Formula  System  Method  Remark  Result
Si(100)-(2×1), with one H on each dimer atom  reaction Si-H* + SiMe3(OEt) → Si-SiMe3* + EtOH (ligand exchange on a hydrogen-ended surface), 1.18 nm² cell  ωB97M-V//r²SCAN+rVV10 with a CCSD(T) cluster correction  not checked against measurements  reactant adsorption energy (negative if bound) -0.47 eV; ΔE_rxn from the separated reactants to the separated products 0.64 eV; reaction energy ΔE, separated reactants → adsorbed products (before desorption) 0.25 eV; desorption energy of the volatile product 0.39 eV
α-cristobalite SiO₂(101) with 2.4 -OSi(CH3)3 nm⁻² and 2.4 OH nm⁻²  etch step (*O)Si(CH3)3 + H2O(g) → (*O)Si(CH3)2(OH) + CH4(g) (H2O replacing CH3), 1.63 nm² supercell  ωB97M-V//r²SCAN+rVV10  not checked against measurements  reactant adsorption energy before reaction (negative means binding) -0.75 eV; ΔE_rxn (separated reactants → separated products) -1.55 eV; reaction energy before product desorption, relative to the separated reactants -1.52 eV